Simulation summary

Within rVV10, C2 Cl4 N3 P1 (Cmcm) (remark: doubtful) is found to have an electron effective mass m* of 3.61 m0.
Within HSE12, Ba2CdO3 (I4/mmm) (on the lattice of Sr2CdO3) is found to have an electron effective mass m* of 0.58 m0.
SiSn (F-43m) (+1.5% biaxial strain in the (111) plane) was studied in rMS-RPBEl, where its electron effective mass m* equals 0.14 m0.
Within LDA, Cl2 O1 Zn2 (Fddd) (uniaxial [001] strain of +1.5%, laterally clamped) is found to have an electron effective mass m* of 0.30 m0.
Within PBEsol, O3 Sn1 Zr1 (P4mm) (+1% strain applied along the [110] axis) is found to have an electron effective mass m* of 0.34 m0.
Within mBEEF, Ge2 I6 Sr1 (C2/m) ((001) biaxial strain, ε = -2%) is found to have an electron effective mass m* of 0.50 m0.
Pb1 Te5 Zn4 (I-4m2) was studied in r²SCAN, where its electron effective mass m* equals 0.30 m0.
C2H10N2OSe3W (P21/c) was studied in LDA, where its electron effective mass m* equals 2.32 m0.
Within WC, rutile SnO2 is found to have an electron effective mass m* of 0.18 m0. When SnO2 (P42/mnm) is measured, the electron mass is 0.3 m_e (density-of-states).
Within PBEsol+D3(BJ), Cd1 S7 Se1 Zn7 (P3m1) is found to have an electron effective mass m* of 0.16 m0.
Within rev-vdW-DF2, F2 Na4 Sr1 Te2 (P4/mmm) (at 1 GPa) (remark: doubtful: the gap is so narrow that the bands may be inverted) is found to have an electron effective mass m* of 0.31 m0.
Within HSE06+D3, C6H8B2O4 (P-1) (+2.4% (010) biaxial strain, out-of-plane dimension fixed) is found to have an electron effective mass m* of 1.72 m0.
Within SCAN, Al1 Na1 Se4 Ti1 (I-4) is found to have an electron effective mass m* of 0.99 m0.
Ga2 S3 Se1 Tl2 (R3m) was studied in HSE06+D3(BJ), where its electron effective mass m* equals 0.13 m0.
Within GLLB-SC, orthorhombic ZnGeN2 (Pna21) is found to have an electron effective mass m* of 0.20 m0.
Al2 Ga1 N4 Sc1 (I-4m2) was studied in r²SCAN, where its electron effective mass m* equals 0.32 m0.
Within PBEsol, K3RbHgP2 (R3m) is found to have an electron effective mass m* of 0.29 m0.
delta-GaSe (P63mc) (+3% shear strain between [1-100] and [11-20]) was studied in rev-vdW-DF2, where its electron effective mass m* equals 0.10 m0. Experiment gives unstrained GaSe (phase not stated) an electron mass of 1.6 m_e (along c, indirect-gap conduction band minimum).
α-GeS ([100], [010] shear strain component = +1.8%) was studied in LDA (remark: doubtful), where its electron effective mass m* equals 0.28 m0.
Within LDA, Ge2 Hf1 O8 Zr1 (P-42m) is found to have an electron effective mass m* of 0.27 m0.
Within vdW-DF-cx, H2 S1 Sr2 (P-3m1) is found to have an electron effective mass m* of 0.56 m0.
Within PBEsol, B8 BeSe (at 6 GPa) is found to have an electron effective mass m* of 0.42 m0.
Within HLE17, Ba3 O1 P2 Zn1 (P4/mmm) (remark: doubtful) is found to have an electron effective mass m* of 0.62 m0.
Mg4 O8 Sn1 Ti1 (P-1) was studied in r²SCAN, where its electron effective mass m* equals 1.17 m0.
Within GLLB-SC, Cd1 Te1 (P42/mnm) ([001], [110] shear strain component = +3.38%) is found to have an electron effective mass m* of 0.10 m0. When unstrained Cd1 Te1 (zincblende, F-43m) is measured, the electron mass is 0.1 m_e.
S1 Zn1 (P63mc) (uniaxial [11-20] strain of +2.4%, laterally clamped) was studied in r²SCAN, where its electron effective mass m* equals 0.19 m0. As measured, unstrained S1 Zn1 (phase not stated) has an electron mass of 0.28 m_e (300 K).
Within r²SCAN, moganite (SiO2) (-3% strain applied along the [100] axis) is found to have an electron effective mass m* of 0.49 m0. As measured, SiO2 (amorphous) has an electron mass of 0.5 m_e (film, tunnelling effective mass, thermally grown thin oxide, Fowler-Nordheim tunnelling).
CN (Pnnm) (at 4 GPa) was studied in rSCAN (remark: doubtful: the k-points may have missed a band edge, or a crossing of bands), where its electron effective mass m* equals 0.94 m0.
Within optPBE-vdW, cinnabar (HgS) (at 2 GPa) is found to have an electron effective mass m* of 0.72 m0. In the lab, HgS (β, F-43m) at ambient pressure shows an electron mass of 0.028 m_e.
Within TASK, 3R-WS2 (R3m) ([1-100], [11-20] shear strain component = +3%) (remark: doubtful) is found to have an electron effective mass m* of 0.61 m0.
Within PBEsol, Ge2Si3 (Imma) (+1% biaxial strain in the (010) plane) (remark: doubtful: the gap is so narrow that the bands may be inverted) is found to have an electron effective mass m* of 0.18 m0.
Within r²SCAN, C5H5Cl3Ti (P21/m) (remark: doubtful) is found to have an electron effective mass m* of 4.32 m0.